{"formula": "hexagonal SiGe(0001)", "sg": "P6_3/mmc", "case": "hydrogen-terminated film, 12.8 Å thick", "xc": "HSE06@PBE", "ionization energy [eV]": 4.86}
{"formula": "rucklidgeite (PbBi2Te4)", "sg": "R-3m", "case": "two-dimensional (2D) nanosheet, 2 layers thick", "xc": "LDA", "ionization energy [eV]": 5.12}
{"formula": "Sn2Se3S", "case": "sheet", "xc": "HSE06", "ionization energy [eV]": 6.70}
{"formula": "trigonal In2PSb(11-20)", "sg": "P3m1", "case": "6.6 Å thick film", "xc": "PBE", "ionization energy [eV]": 4.89}
{"formula": "elemental silicon-I(110)", "case": "hydrogen-terminated film, 3.8 Å thick", "xc": "rev-vdW-DF2", "ionization energy [eV]": 5.27}
{"formula": "trigonal MnHgSeTe(11-20)", "sg": "P3m1", "case": "4.4 Å thick film", "xc": "HSE06", "remark": "not the ground state; doubtful: this k-mesh is coarse for a metal", "ionization energy [eV]": 5.69}
{"formula": "trigonal Al2NP(11-20)", "sg": "P3m1", "case": "8.7 Å thick film", "xc": "r²SCAN+rVV10", "ionization energy [eV]": 5.23}
{"formula": "trigonal GaAl5N6(10-10)", "sg": "P31m", "case": "4.7 Å thick film", "xc": "WC", "ionization energy [eV]": 5.43}
{"formula": "tetragonal In4GaPAs4(100)", "sg": "I-4m2", "case": "8.4 Å thick film", "xc": "LDA", "ionization energy [eV]": 5.10}
{"formula": "CdSb4", "sg": "P21/c", "case": "(010) surface, 12.1 Å film", "xc": "PBE", "ionization energy [eV]": 4.45}
{"formula": "trigonal GaAlN2(11-20)", "sg": "P3m1", "case": "7.9 Å thick film", "xc": "vdW-DF", "ionization energy [eV]": 5.74}
{"formula": "YSc2InN4", "sg": "I-4m2", "case": "(100) surface, 6.9 Å film", "xc": "PBEsol", "ionization energy [eV]": 3.76}
{"formula": "InGaAsSb", "sg": "R3m", "case": "(11-20) surface, 6.6 Å film", "xc": "PBEsol+D3", "ionization energy [eV]": 4.74}
{"formula": "r-BN", "sg": "R3m", "case": "sheet, 2 layers", "xc": "rev-vdW-DF2", "remark": "doubtful", "ionization energy [eV]": 5.91}
{"formula": "InAlO3", "sg": "C2/m", "case": "(100) surface, 12.6 Å film", "xc": "PBE", "ionization energy [eV]": 6.70}
{"formula": "anticotunnite dicesium selenide(001)", "case": "21.4 Å thick film", "xc": "HSE06@PBE", "ionization energy [eV]": 3.45}
{"formula": "orthorhombic Ta2AsP(010)", "sg": "Imm2", "case": "3.4 Å thick film", "xc": "PBE", "ionization energy [eV]": 4.81}
{"formula": "ZnO", "sg": "P42/mnm", "case": "(100) surface, 11.2 Å film", "observed": "ZnO (P63mc): ionisation energy 7.3 eV (n-type, photoelectric emission)", "xc": "LDA", "ionization energy [eV]": 6.18}
{"formula": "orthorhombic zirconium(IV) oxide(001)", "sg": "Pnma", "case": "9.7 Å thick film", "xc": "PBEsol", "ionization energy [eV]": 6.19}
{"formula": "alpha-cristobalite silicon(IV) oxide(100)", "case": "7.6 Å thick film", "observed": "SiO2 (amorphous): ionisation energy 9.4 eV", "xc": "revTPSS", "ionization energy [eV]": 8.04}
{"formula": "PbSeO3", "case": "sheet", "xc": "r²SCAN", "ionization energy [eV]": 6.17}
{"formula": "BiSbTe2Se", "case": "two-dimensional (2D) nanosheet", "xc": "PBE+D3(BJ)", "remark": "doubtful", "ionization energy [eV]": 5.46}
{"formula": "rutile tin(IV) oxide(001)", "case": "8.1 Å thick film", "observed": "SnO2 (P42/mnm): ionisation energy 8.6 eV", "xc": "HSEsol", "ionization energy [eV]": 7.77}
{"formula": "CrCo3S4Br4", "case": "sheet", "xc": "r²SCAN", "ionization energy [eV]": 6.17}